Computed values

Task: estimate the derived from the RPA on formation and cohesion (on r2SCAN's orbitals) result for In5Pd7 (Immm, orthorhombic).
Answer: E_form(RPA) of the compound, normalized to one In atom -1.42 eV